- BaAg2SbSe4 (space group I222, No. 23): r2SCAN+rVV10 average QTAIM atomic volume of Ag 22.6 Å3, average QTAIM atomic volume of Ba 27.7 Å3, average QTAIM atomic volume of Sb 23.5 Å3, average QTAIM atomic volume of Se 32.2 Å3
- Ge4SiSe6 (space group Cc, No. 9): r2SCAN+rVV10 average QTAIM atomic volume of Ge 23.0 Å3, average QTAIM atomic volume of Si 8.1 Å3, average QTAIM atomic volume of Se 33.2 Å3
- KCdSbTe3 (space group P21/m, No. 11): r2SCAN+rVV10 average QTAIM atomic volume of K 22.9 Å3, average QTAIM atomic volume of Cd 22.3 Å3, average QTAIM atomic volume of Sb 25.5 Å3, average QTAIM atomic volume of Te 45.5 Å3
- KCrP2Se7 (space group C2, No. 5): r2SCAN+rVV10 average QTAIM atomic volume of K 23.8 Å3, average QTAIM atomic volume of Cr 10.8 Å3, average QTAIM atomic volume of P 15.1 Å3, average QTAIM atomic volume of Se 32.9 Å3
- Mg6PdSn (space group P4/mmm, No. 123): r2SCAN meta-GGA average QTAIM atomic volume of Mg 8.7 Å3, average QTAIM atomic volume of Pd 57.7 Å3, average QTAIM atomic volume of Sn 51.1 Å3
- Li4CoO4 (space group P-1, No. 2): r2SCAN+U average QTAIM atomic volume of Li 3.1 Å3, average QTAIM atomic volume of Co 8.9 Å3, average QTAIM atomic volume of O 16.6 Å3
- Pd3GaSb (space group P21/m, No. 11): r2SCAN meta-GGA average QTAIM atomic volume of Pd 17.9 Å3, average QTAIM atomic volume of Ga 14.0 Å3, average QTAIM atomic volume of Sb 19.8 Å3
- PuOs3B2 (space group P6/mmm, No. 191): r2SCAN meta-GGA average QTAIM atomic volume of Pu 17.6 Å3, average QTAIM atomic volume of Os 16.0 Å3, average QTAIM atomic volume of B 7.1 Å3
- Mg2Pt2Sn (space group Immm): r2SCAN meta-GGA average QTAIM atomic volume of Mg 6.1 Å3, average QTAIM atomic volume of Pt 29.4 Å3, average QTAIM atomic volume of Sn 22.5 Å3
- HfCo2Zn (space group Fm-3m, No. 225): r2SCAN meta-GGA average QTAIM atomic volume of Hf 12.9 Å3, average QTAIM atomic volume of Co 14.3 Å3, average QTAIM atomic volume of Zn 12.7 Å3
- Sc3Mg8 (space group R-3m, No. 166): r2SCAN meta-GGA average QTAIM atomic volume of Sc 22.2 Å3, average QTAIM atomic volume of Mg 21.9 Å3
- double perovskite Ba2YBiO6 (space group Fm-3m, No. 225): r2SCAN meta-GGA average QTAIM atomic volume of Ba 23.9 Å3, average QTAIM atomic volume of Y 11.7 Å3, average QTAIM atomic volume of Bi 11.8 Å3, average QTAIM atomic volume of O 14.7 Å3